Formula & Symmetry & Functional & E$_{form}$ [eV atom⁻¹] \\
\hline
Li$_6$CoAl$_3$ & Pmm2 & GGA-PBE & -0.18 \\